Computed values

PBE+D4 gives the point defect Ag_In in In (Fm-3m) (1/27 substitution) (remark: doubtful: it includes the strain energy of another functional's geometry) a substitutional energy of 0.3 eV. DFT (PBEsol) gives Cu substituting for Mg in MgO (Fm-3m) (1 in 16) a substitutional energy of 5.1 eV. DFT (PBEsol) predicts that the point defect F_O (next to 4 Be) in Be3ZnO4 (Amm2) (1/16 substitution) (remark: doubtful: it includes the strain energy of another functional's geometry) has a substitutional energy of 2.2 eV. SevenNet-0+D3(BJ) (machine-learned potential) gives the point defect Pb_In in Sc2InN3 (P-3m1) (1/6 substitution) a substitutional energy of 1.9 eV. PET-OMat-S (machine-learned potential) gives the point defect Si_Ti in ordered Hf0.5Zr0.25Ti0.25O2 (I-4) (1/4 substitution) a substitutional energy of 1.0 eV. WC gives the point defect Se_Cl (site 2 of 4) in BaMgF2Cl2 (Cm) (1/8 substitution) (remark: doubtful: it includes the strain energy of another functional's geometry) a substitutional energy of 3.1 eV. DFT (PBEsol) gives the point defect Co_Fe in Heusler MnFe2Al (1/16 substitution) (remark: not the ground state) a substitutional energy of -0.2 eV. vdW-DF-cx predicts that the point defect Pd_Ru in RuNiSi4 (P4/mmm) (1/4 substitution) (remark: doubtful: it includes the strain energy of another functional's geometry) has a substitutional energy of 0.0 eV.